Calculated properties

reaction Ru(cyclo[CCHCHCHCH])(Cp)* → Ru(Cp)* + cyclo[CCHCHCHCH]* on Ru(0001); rev-vdW-DF2 (remark: this method puts whole depositions too far uphill); ΔE_rxn (species adsorbed separately): 0.47 eV